Calculated properties

Task: estimate the HSE06 hybrid DFT result for LiTl$_{5}$O$_{8}$ (No. 216).
Answer: cell volume per atom 14.7 Å³/atom

Q: What does r2SCAN meta-GGA give for CuMnZrS$_{4}$ (No. 74)?
A: The net magnetization is 0.57 μ_B/atom.